According to r2SCAN-L, Sr2Cu3O5 [Cmmm, orthorhombic] (remark: doubtful: it includes the strain energy of another functional's geometry) has an energy of formation of -1.66 eV per atom.